Calculations on ZrPt3Ge2Si2 (space group Pm) with MACE-MPA-0 (machine-learned potential) yield a lowest optical phonon frequency at Γ (imaginary shown as negative) of 50.48 cm⁻¹.

Calculations on C9H9ClO3 (space group P21) with rVV10 yield a lowest optical phonon frequency at Γ (imaginary shown as negative) of 20.64 cm⁻¹.

Calculations on palladium monotelluride (space group Fm-3m) (ε_biax = +1.5% in the (001) plane) with r2SCAN yield a lowest optical phonon frequency at Γ (imaginary shown as negative) of 120.2 cm⁻¹.

Calculations on C6H8B2Te4 (space group P-1) with rVV10 yield a lowest optical phonon frequency at Γ (imaginary shown as negative) of 26.84 cm⁻¹.